First-principles data

Q: What does r2SCAN give for AgPt₃PdSr [R3m, rhombohedral]?
A: The density is 13.29 g/cm³, the mean distance to the nearest neighbour is 2.843 Å, the lattice constant a is 5.379 Å, the lattice constant c is 13.28 Å, the mean distance from Pd to its 6 nearest neighbours is 2.703 Å and the mean distance from Pt to its 6 nearest neighbours is 2.694 Å.

Task: estimate the PBEsol+SOC result for SnGaCo₂Fe₈ [I4/mmm, tetragonal].
Answer: magnetic moment 1.81 μB/atom

Q: What does PET-OMAD-S (machine-learned potential) give for Al4NP2As [Amm2]?
A: The lowest optical phonon at the zone centre (negative if imaginary) is 55.54 cm⁻¹.

Task: estimate the HSE06 result for CoCa₃C₄ [C2/m, monoclinic].
Answer: density of states within about 0.2 eV of the Fermi level 0.209 states/eV per atom

Task: estimate the HSEsol result for In₂ZnPt [P6₃/mmc, hexagonal].
Answer: calculated band gap 0.00 eV

Task: estimate the HSE06+D3(BJ) result for Y₂OS₂ [Cmc2₁, orthorhombic].
Answer: lowest optical phonon at the zone centre (negative if imaginary) 110.6 cm⁻¹

Q: What does LDA give for InNiZnSc [F-43m, cubic]?
A: The density of states within about 0.2 eV of the Fermi level is 0.476 states/eV per atom and the mean Fermi velocity is 4.486 10⁵ m/s.

Q: What does HSE06 give for ScIn2Al [I-4m2]?
A: The elastic Debye temperature is 339.1 K.

Task: estimate the SevenNet-l3i5 (machine-learned potential) result for damiaoite (In₂Pt) ([110], [001] shear strain component = +3%) (remark: without LO-TO splitting).
Answer: highest zone-center phonon 120 cm-1

Task: estimate the PBEsol result for ordered In₀.₅Ga₀.₅P₀.₂₅As₀.₇₅ [P3m1, trigonal] (at 6 GPa).
Answer: volume 22.8 Å³/atom

Q: What does r2SCAN give for MgSc2Pd3 [P4/mmm] (+2.4% uniaxial strain along [110]) (remark: doubtful)?
A: The density of states within about 0.2 eV of the Fermi level is 0.465 states/eV per atom.

Task: estimate the r2SCAN result for SrAl2PtPb [I4mm] (remark: doubtful: two programs disagree under PBEsol).
Answer: lattice constant a 4.421 Å and lattice constant c 11.74 Å

Task: estimate the r2SCAN result for ordered In₀.₅Al₀.₅P₀.₂₅As₀.₇₅ [R3m, rhombohedral] ([1-100], [11-20] shear strain component = +3.38%) (remark: without LO-TO splitting).
Answer: highest zone-center phonon 374 cm-1

Q: What does PET-OMat-S (machine-learned potential) give for Zn₂RuSc₂ [I4/mmm, tetragonal] (remark: without LO-TO splitting)?
A: The highest zone-center phonon is 311 cm-1.

Q: What does r²SCAN+rVV10 give for CaCo₂SiGa [I4mm, tetragonal]?
A: The formation energy is -0.39 eV/atom.

Q: What does LDA give for ordered AlP₀.₅As₀.₅ [P-4m2, tetragonal] (at 1 GPa)?
A: The calculated band gap is 1.08 eV.